With ωB97M-V//ωB97X-D3(BJ), we obtain for gaseous V(NEtMe)2 (name: bis(ethylmethylamido)vanadium) a V 3d weight in the hole orbital created by vertical ionization of 96 % and an rms radius of the hole orbital for vertical ionization of 1.0 Å.
Calculations on gaseous VS2 (name: vanadium disulfide) with ωB97M-V//ωB97X-D3(BJ) (remark: spin-contaminated) yield a V 3d weight in the hole orbital created by vertical ionization of 88 %, a V 4s weight in the hole orbital created by vertical ionization of 6 %, a S 3p weight in the hole orbital created by vertical ionization of 4 % and an rms radius of the hole orbital for vertical ionization of 1.0 Å.